Computed values

Calculations on the neutral Ge vacancy (VGe) (site 7 of 9) in rhombohedral ordered Sn0.1Ge0.9 in R3m (30 atoms per supercell) with GGA-PBEsol yield an average outward breathing displacement of the defect's nearest neighbours of -0.400 Å and a greatest distance moved by any host atom of 0.429 Å.

With r²SCAN, we obtain for the neutral W vacancy (VW) in hexagonal Al5W in P6322 (48 atoms per supercell) an average outward breathing displacement of the defect's nearest neighbours of 0.001 Å and a greatest distance moved by any host atom of 0.059 Å.

Calculations on a neutral S-on-Au antisite defect (SAu) (site 1 of 2) in monoclinic SnAu2S3 in Cc (36 atoms per supercell) with r²SCAN yield an average outward breathing displacement of the defect's nearest neighbours of -0.621 Å and a greatest distance moved by any host atom of 1.646 Å.

With GGA-PBE, we obtain for the neutral Al vacancy (VAl) (site 3 of 5) in trigonal ordered W0.5Mo0.5Al5 in P312 (36 atoms per supercell) an average outward breathing displacement of the defect's nearest neighbours of -0.024 Å and a greatest distance moved by any host atom of 0.140 Å.

Calculations on the neutral C vacancy (VC) (3-fold site) in hexagonal ZrSiC2 in P63mc (32 atoms per supercell) with GGA-PBEsol yield an average outward breathing displacement of the defect's nearest neighbours of 0.105 Å and a greatest distance moved by any host atom of 0.252 Å.

With LDA, we obtain for the neutral P vacancy (VP) (next to 4 Al) in tetragonal ordered Ga0.5Al0.5P in P-4m2 (32 atoms per supercell) an average outward breathing displacement of the defect's nearest neighbours of -0.212 Å and a greatest distance moved by any host atom of 0.224 Å.

Calculations on the neutral N vacancy (VN) in hexagonal tungsten mononitride in P63mc (36 atoms per supercell) with GGA-PBE yield an average outward breathing displacement of the defect's nearest neighbours of -0.104 Å and a greatest distance moved by any host atom of 0.170 Å.

With GGA-PBEsol, we obtain for a neutral As-on-In antisite defect (AsIn) (site 1 of 2) in monoclinic AlGa3In2As6 in Pm (24 atoms per supercell) an average outward breathing displacement of the defect's nearest neighbours of -0.019 Å and a greatest distance moved by any host atom of 0.101 Å.